optB88-vdW run on Ge2SSe (space group R-3m) finished: mean atomic volume = 22.2 Å^3/atom
r²SCAN run on Nb3MoCo8 (space group P-4m2), at 3 GPa finished: total magnetic moment per atom = 1.17 Bohr magnetons per atom